First-principles data

Rh in Fm-3m, cubic, atomic hydrogen adsorbed on the (111) surface, (332) vicinal, no reconstruction, step B (close-packed, triangular microfacet), 12.3 Å terraces, 1 H/8.0 Å of step by PBEsol (remark: the same calculation in r2SCAN+rVV10 missed its lab check; the binding is too near zero to tell its sign) -> terrace-to-step segregation energy (lowest-energy site on each, positive for enrichment at steps) 0.02 eV, change in step energy per unit length on moving H from the terrace to the step -3 meV/Å, log10 enrichment factor of the preferred step site over the preferred terrace site from dilute-limit Boltzmann statistics at 25 °C 0.4, log10 enrichment factor of the preferred step site over the preferred terrace site from dilute-limit Boltzmann statistics at 200 °C 0.2, log10 enrichment factor of the preferred step site over the preferred terrace site from dilute-limit Boltzmann statistics at 400 °C 0.2